Simulation summary

We ran DFT (r2SCAN) on a molecule of N2 occupying an interstice of a low-density amorphous InGaZnO4 network (mass density 5.53 g/cm³) (EF = E_CBM, with respect to N2(g), site bordering a void, geometry at charge 0: N2 molecule, both N atoms without metal bonds) (remark: a learned potential made the glass; not checked against measurements; without dispersion; one site in one model) and found that its formation energy of the defect in the 0 charge state is 0.47 eV.
When the N2 interstitial in amorphous In-Ga oxide with a cation ratio of In:Ga = 1:2 (EF = E_CBM, with respect to N2(g), site bordering a void, geometry at charge 0: N2 molecule, both N atoms without metal bonds) is calculated with HISS (remark: a learned potential made the glass; not checked against measurements; without dispersion; one site in one model), the formation energy of the defect in the 0 charge state is 1.46 eV.
When CH2CH adsorbed on Si-terminated ZrSi2(021) (axes c < a < b) is calculated with optB88-vdW//rev-vdW-DF2 (remark: the same calculation in rev-vdW-DF2 missed its lab check), the E_f (vs. CH4(g), H2(g)) is 1.32 eV.
When Rh(CH2CHCH2)(CH2CCH2) adsorbed on Si-terminated MnP-type RhSi(011) (axes b < a < c) is calculated with r2SCAN+rVV10//rev-vdW-DF2 (remark: the same calculation in rev-vdW-DF2 missed its lab check), the reaction energy of formation from solid rhodium, gaseous CH4 and gaseous H2 is 5.43 eV.
We ran rev-vdW-DF2 on P2/Rh(111) (remark: this method missed its lab check; a pose with a barely broken bond is lower; some starts fell apart, so it may be short-lived) and found that its E_f (vs. PH3(g), H2(g)) is -3.57 eV.
When NH/Ir(211) is calculated with optB88-vdW//rev-vdW-DF2 (remark: the same calculation in rev-vdW-DF2 missed its lab check), the E_f (vs. NH3(g), H2(g)) is -0.43 eV.
When Co/Si-terminated CoSi2(110) with adsorbed CoCl is calculated with RPBE//rev-vdW-DF2 (remark: the same calculation in rev-vdW-DF2 missed its lab check), the reaction energy of formation from solid cobalt, gaseous HCl and gaseous H2 is -1.41 eV.
When SiHBr2 adsorbed on Mo(111) is calculated with rev-vdW-DF2 (remark: this method missed its lab check; some starts fell apart, so it may be short-lived), the formation energy referenced to gas-phase HBr, SiH4 and H2 is -4.12 eV.
When CH3N(CH2)CH3/Ru(0001) is calculated with rev-vdW-DF2 (remark: this method missed its lab check), the formation energy referenced to gas-phase CH4, NH3 and H2 is 1.54 eV.
When chlorine substituting for oxygen in amorphous gallium zinc oxide with Ga:Zn = 1:5 (O site originally coordinated by Ga (1.84 Å) and three Zn (1.96, 2.06, 2.15 Å), EF at the CBM, referenced to ½Cl2 and ½O2) is calculated with hybrid DFT (HSE06) (remark: a learned potential made the glass; not checked against measurements; one site in one model), the formation energy of the defect in the +1 charge state is 2.02 eV.
We ran HISS on interstitial hydrogen near the interface between amorphous SiO2 and the underlying amorphous InGaZnO4 (d = 0.6 Å from interface 2 into a-SiO2, bonding: 1 O (q = +1), 1 Si (q = -1), EF = VBM of a-InGaZnO4, reference: molecular H2) (remark: one site in one model; its depth differs with its charge; not checked against measurements) and found that its formation energy, charge state -1 is 3.97 eV.
We ran rev-vdW-DF2 on Co(CH3CH(CH3)NCHCNCH(CH3)CH3)(iPr-dad) adsorbed on Co/Si-terminated CoSi(100) (iPr-dad: 1,4-diisopropyl-1,4-diazabutadiene) (remark: this method missed its lab check) and found that its E_f (vs. Co(s), CH4(g), NH3(g), H2(g)) is 12.01 eV.